First-principles data

## monoclinic Cr4OF11 (space group P2)
r²SCAN+U results
elastic constant (C44): 31.3 GPa
elastic constant (C55): 33.8 GPa
elastic constant (C66): 102 GPa
elastic constant (C15): -14.0 GPa
elastic constant (C25): -10.8 GPa
elastic constant (C35): -21.7 GPa